Computed values

formula & symmetry & theory & electronic permittivity by r2SCAN \\
\hline
skutterudite Sn3Ir2S3 & R-3 & r²SCAN & 12.83 \\
B$_{3}$KS$_{5}$ & No. 1 & r²SCAN & 4.18 \\
CsO$_{3}$Ta & No. 99 & r²SCAN & 3.60 \\
YGeO2(AsO4) & P21/m & r²SCAN & 3.50 \\
HfO$_{6}$SrTaTl & No. 129 & r²SCAN & 5.07 \\
MgCd2GeTe2Se2 & R3m & r²SCAN & 10.32 \\
CaLiO$_{4}$P & No. 173 & r²SCAN & 2.67 \\
TlAlO2 & R32 & r²SCAN & 4.97 \\
ordered LiTa$_{0.5}$Nb$_{0.5}$RhIn & No. 160 & r²SCAN & 22.69 \\
AsCsMoO$_{8}$Ti & No. 143 & r²SCAN & 3.33 \\
CaO$_{11}$V$_{4}$ & No. 12 & r²SCAN & 3.99 \\
ordered Hf$_{0.5}$Zr$_{0.5}$O$_{2}$ & No. 119 & r²SCAN & 4.00 \\
Ga3GeSbAs2 & Imm2 & r²SCAN & 14.17 \\
BeO$_{4}$Rh$_{2}$ & No. 227 & r²SCAN & 6.96 \\
Cu$_{2}$MgSe$_{4}$Si & No. 31 & r²SCAN & 7.04 \\
C$_{2}$HfN$_{4}$ & No. 58 & r²SCAN & 4.44 \\